Calculated properties

## Hf3Zr3IrAl2 [P-62m]
r²SCAN, at 300 K with vibrations results
equilibrium volume at room temperature (r2SCAN + phonons): 20.70 Å³ per atom

## Mo6InS8 Chevrel phase
DFT (r2SCAN) results
D_calc: 5.65 g/cm³
E_hull (compound itself excluded from the hull): 8 meV atom⁻¹
cohesive energy E_c: 4.76 eV/atom
density of states at the Fermi energy: 0.48 per eV per atom